Computed values

DFT-r2SCAN run on ordered TiTa0.5Nb0.5 in F-43m, #216 finished: formation energy per atom = 0.0 eV atom⁻¹
DFT-r2SCAN run on Cs2MnFe(CN)6 (cesium manganese(II) hexacyanoferrate(II)) in Fm-3m, #225 finished: ⟨q_Bader⟩(Cs) = 0.92 e, ⟨q_Bader⟩(Mn) = 1.60 e, ⟨q_Bader⟩(Fe) = 1.04 e, ⟨q_Bader⟩(C) = 0.81 e, ⟨q_Bader⟩(N) = -1.56 e
DFT-r2SCAN run on CaCuScTe2S in Cmcm, #63 finished: modulus of the copper nuclear quadrupole coupling e²Qq/h = 7.00 MHz, frequency of the uppermost Cu NQR line = 3.54 MHz, principal component of the electric field gradient at the scandium site = -0.64 ×10²¹ V/m², EFG asymmetry parameter η at the Sc site = 0.58, modulus of the scandium nuclear quadrupole coupling e²Qq/h = 3.39 MHz, frequency of the uppermost Sc NQR line = 0.700 MHz
DFT-r2SCAN run on Cs2Pu(PO4)2 in P-3m1, #164 finished: Pu-projected spin moment magnitude from a calculation with spin-orbit coupling = 3.40 μB
DFT-HSE06 run on TlGaSiO4 in P31c finished: computed energy band gap = 5.3 eV
DFT-r2SCAN run on LaGaSn in P3m1 finished: atomic volume = 27 A^3/atom
r2SCAN+U shifted to the HSE06 gap run on NaInUCl6 in P-31c, #163 finished: refractive index extrapolated to infinite wavelength = 1.76, ε∞ = 3.11, optical constant n at 589 nm = 1.81, double refraction at long wavelengths = 0.000, optical anisotropy Δn (589 nm) = 0.001, reciprocal dispersive power = 17
r2SCAN shifted to the HSE06 gap run on Ba4Bi3F17 in P1, #1 finished: refractive index extrapolated to infinite wavelength = 1.69, ε∞ = 2.84, optical constant n at 589 nm = 1.70, double refraction at long wavelengths = 0.004, optical anisotropy Δn (589 nm) = 0.004, reciprocal dispersive power = 51
r2SCAN+rVV10 run on (N2H6)(H2PO4)2 in P21/c finished: average volume of nitrogen atoms by Bader partitioning = 11.8 Å^3, average volume of hydrogen atoms by Bader partitioning = 1.7 Å^3, average volume of phosphorus atoms by Bader partitioning = 2.9 Å^3, average volume of oxygen atoms by Bader partitioning = 16.7 Å^3
DFT-r2SCAN run on Sc5ZrRh4 in P4/mmm, #123 finished: DOS at EF = 0.51 per eV per atom
DFT-r2SCAN run on ScV6Sn6 in P6/mmm, #191 finished: C_abs/V of a small sphere in water (400–700 nm) = 15 μm²/μm³, C_abs/V of a small sphere in water (700–1350 nm) = 5.5 μm²/μm³
DFT-r2SCAN run on MnRu5 in P-62m, #189 finished: log-log slope of magnetic moment versus volume = 2.25, bulk modulus = 272 GPa
r2SCAN+U run on Li2CoSi2O6 in Fdd2, #43 finished: formation energy per atom = -2.6 eV atom⁻¹
DFT-r2SCAN run on NiCu3 in Cmmm, #65 finished: average volume of nickel atoms by Bader partitioning = 11.2 Å^3, average volume of copper atoms by Bader partitioning = 11.2 Å^3
DFT-r2SCAN run on Y6CuAg5 in Immm, #71 finished: average volume of yttrium atoms by Bader partitioning = 17.2 Å^3, average volume of copper atoms by Bader partitioning = 26.8 Å^3, average volume of silver atoms by Bader partitioning = 30.0 Å^3
DFT-r2SCAN run on Li2Ti2CoIrSi2 in P-4m2 finished: me* in the ab plane = 2.1 m₀, electron m* (∥ c) = 1.3 m₀